compound & symmetry & case & method & result & observed \\
\hline
Ge$_2$Sb$_2$Te$_5$ (GST225) & Cm & +2.4% biaxial strain in the (100) plane & DFT-r2SCAN & cell length a 13.88 angstrom; cell length b 6.229 angstrom; unit-cell parameter c 9.821 angstrom; volumetric mass density 5.817 g cm⁻³; average nearest-neighbour interatomic distance 2.820 angstrom; min. Te–1NN distance 2.723 angstrom & unstrained Ge2Sb2Te5 (trigonal, P-3m1): density = 6.441 g/cm³ (X-ray density) \\
hexagonal Gd2O3 & P-3m1 & -1.5% uniaxial strain along [1-100] & HSE06+D3(BJ) & maximum spin magnetic moment on a single atom 6.841 μB & - \\